formula & space group & system & functional & remark & result \\
\hline
cadmium chloride & - & 2D slab & r2SCAN & doubtful & hole eff. mass (directional harmonic avg.) 1.173 m_0 \\
trigonal Cd3Be3SSe5 & P3m1 & - & PBE & - & hole eff. mass (directional harmonic avg.) 0.416 m_0 \\
orthorhombic Mg5S3SeTe & Imm2 & - & PBEsol & doubtful & hole eff. mass (directional harmonic avg.) 0.634 m_0 \\
orthorhombic SnSi3O8 & Fmm2 & - & PBE & doubtful & hole eff. mass (directional harmonic avg.) 2.027 m_0 \\
tetragonal ZnSnO2 & P4mm & - & mBJ & doubtful & hole eff. mass (directional harmonic avg.) 1.159 m_0 \\
YGaAlN3 & P3m1 & - & LDA & doubtful & hole eff. mass (directional harmonic avg.) 1.022 m_0 \\
tetragonal Sr2HgCrS4 & P4/mmm & - & PBEsol & - & hole eff. mass (directional harmonic avg.) 0.146 m_0; maximum local spin moment 2.800 Bohr magnetons \\
monoclinic GaAl5PAs5 & Cm & on the lattice of InAl5PAs5 & LDA & - & hole eff. mass (directional harmonic avg.) 0.196 m_0 \\
trigonal HfSnS4 & P-3m1 & at 2 GPa & GLLB-SC & - & hole eff. mass (directional harmonic avg.) 0.630 m_0 \\
rhombohedral ScGa2Al2N5 & R3m & - & MS2 & - & hole eff. mass (directional harmonic avg.) 0.655 m_0 \\
Y2In2AlN5 & R-3m & - & PBE & - & hole eff. mass (directional harmonic avg.) 0.625 m_0 \\
Li2AgF3 & P63/mcm & - & PBE & doubtful & hole eff. mass (directional harmonic avg.) 1.317 m_0 \\
tetragonal InScAl2O6 & I-42m & on the lattice of YScAl2O6 & PBE & - & hole eff. mass (directional harmonic avg.) 0.976 m_0 \\
rhombohedral CsK3Cl4 & R-3m & -2.4% uniaxial strain along [11-20], other dimensions held & PBE & - & hole eff. mass (directional harmonic avg.) 1.832 m_0; E_strained − E_unstrained 1.945 meV atom⁻¹; uniaxial tensile stress (negative in compression) -0.643 GPa \\
monoclinic NbVO5 & Cm & - & rev-vdW-DF2 & - & hole eff. mass (directional harmonic avg.) 2.133 m_0 \\
ScGe2SbSe5 & P3m1 & -2.25% biaxial strain in the (0001) plane & rev-vdW-DF2 & doubtful: the gap is so narrow that the bands may be inverted & hole eff. mass (directional harmonic avg.) 0.823 m_0 \\